Computed values

Formula; Symmetry; System; Theory; Remark; Result; measured
(110)-oriented tetragonal Zr₃Ir surface; No. 121; -; DFT-r2SCAN; -; vacuum work function 3.53 eV; -
BeTe; F-43m; -; r²SCAN+rVV10; -; "ρ_calc 5.06 g/cm³; decomposition energy (negative if stable) -461 meV per atom; atomization energy per atom 3.66 eV per atom"; density = 5.09 g/cm³ (zincblende, calculated (X-ray) density), cohesive energy = 661 kJ/mol (heats of formation)
(100)-oriented monoclinic Si₂BP surface; No. 9; -; r²SCAN+rVV10; may be polar; surface energy per unit area 1.85 J/m²; -
monoclinic LiGaAs₂O₇; No. 5; -; DFT-r2SCAN; -; enthalpy of formation -1.68 eV per atom; -
B2 PdAl; Pm-3m; -; r²SCAN+DMFT at 600 K with a fixed double counting, paramagnetic; -; "paramagnetic DMFT band gap 0.0 eV; DFT+DMFT mass enhancement factor 1.00; linear specific-heat coefficient γ (DMFT, per f.u.) 1.2 mJ/(mol K²); DMFT local moment m_loc on long timescales 0.00 μB"; -
MgMnF5; P-1; -; r²SCAN+U; -; "ρ_calc 3.33 g/cm³; decomposition energy (negative if stable) 34 meV per atom"; -
tetragonal AgCd₂AlSe₄; No. 121; -; the RPA on the bulk modulus (on r²SCAN's orbitals); -; bulk modulus K calculated within the RPA 57.5 GPa; -
c-BN; -; -; diffusion Monte Carlo on cohesion (with LDA's fixed nodes); -; cohesive energy E_coh from diffusion quantum Monte Carlo 6.82 eV per atom; cohesive energy = 6.7 eV per atom (zincblende)
(11̄0)-oriented triclinic Fe₇Al₁₂ surface; No. 2; -; DFT-PBEsol; -; vacuum work function 4.38 eV; -
orthorhombic LaNi₂GeH; No. 63; -; DFT-r2SCAN; -; theoretical VBM–CBM gap 0.00 eV; -
hexagonal Y₂OsGa₃; No. 194; double counting: fixed, bands: pbesol, kelvin: 600; PBEsol+DMFT at 600 K with a fixed double counting, paramagnetic; -; "paramagnetic DMFT band gap 0.0 eV; DFT+DMFT mass enhancement factor 1.03; linear specific-heat coefficient γ (DMFT, per f.u.) 6.4 mJ/(mol K²); DMFT long-time local moment along one axis in the paramagnetic state, maximum over sites 0.07 μB; largest DMFT instantaneous on-site magnetic moment (z component) 1.52 μB"; -
monoclinic Ba₈Bi₄O₁₇; No. 8; -; r²SCAN+rVV10; -; theoretical VBM–CBM gap 1.27 eV; -